WC predicts that NaRb2Ag3BiSb in R3m, no. 160 (remark: doubtful: it includes the strain energy of another functional's geometry) has an E_f of -0.19 eV/atom.
MACE-MPA-0 (machine-learned potential) predicts that LaNiSn in P-62m, no. 189 has an elastic tensor component C44 of 48.16 GPa, a VRH Poisson's ratio of 0.297, a polycrystalline P-wave velocity of 3.868 km s⁻¹, an aggregate shear-wave velocity VS of 2.080 km s⁻¹ and a Debye temperature derived from elastic moduli of 245.8 K.
r2SCAN-L gives Zn2SnMg2Se5 in I4mm, no. 107 (remark: doubtful: it includes the strain energy of another functional's geometry) an E_f of -0.77 eV/atom.
OFR2 gives Hf6CoSe2 in P-62m, no. 189 (+0.8% uniaxial strain along [1-100]) a near-Fermi-level density of states (DOS, window half-width ≈ 0.2 eV) of 0.520 states/eV per atom.
PBEsol predicts that PdIn in P6/mmm has a bulk modulus of 116 GPa.
GLLB-SC gives BeCuGaSe3 in Cc, no. 9 a directionally averaged hole effective mass (harmonic mean) of 0.410 m₀.
r2SCAN predicts that Cu3Ni3Sn2 in Pm, no. 6 (-2.4% biaxial strain in the (010) plane) has a first-shell Cu bond distance (max.) of 2.723 angstrom and a strain component in the direction normal to (010) of 2.200 %.
HSE06+D3(BJ) predicts that InSiTe3 in P-31m, no. 162 (+4.5% shear strain between [11-20] and [1-100]) has a calculated Eg of 0.86 eV.